a free-standing (001) film of 8 cation layers cut from polar orthorhombic (Pca21) HfO2, polar axis c, with 2 H2O taken up on each face per 26 Å² cell, faces named by its polarization as cut
functional: r²SCAN+rVV10
remark: not checked against measurements; the film left that phase as it relaxed, and what it became depends on the search
cation interlayer relaxation Δd_1,2 vs. bulk (counted from the P+ surface): 10.0 %
cation interlayer relaxation Δd_2,3 vs. bulk (counted from the P+ surface): -7.8 %
cation interlayer relaxation Δd_3,4 vs. bulk (counted from the P+ surface): 12.0 %
cation interlayer relaxation Δd_4,5 vs. bulk (counted from the P+ surface): -8.7 %
cation interlayer relaxation Δd_5,6 vs. bulk (counted from the P+ surface): 12.0 %
cation interlayer relaxation Δd_6,7 vs. bulk (counted from the P+ surface): -8.0 %

unsupported (-111) nanosheet comprising 5 cationic layers of m-Hf<sub>0.5</sub>Zr<sub>0.5</sub>O<sub>2</sub> (P21/c), Hf and Zr in alternate planes, at +1.5% biaxial strain, bare
functional: r²SCAN+rVV10
remark: this method missed its lab check
interlayer relaxation between cation layers 1 and 2 relative to the bulk (numbered from the surface, averaged over both faces): 0.4 %
interlayer relaxation between cation layers 2 and 3 relative to the bulk (numbered from the surface, averaged over both faces): 0.0 %